Calculated properties

Ti4Ba2PbSrO12 (I4/mmm, tetragonal) by DFT (PBEsol) => E_f -3.02 eV atom⁻¹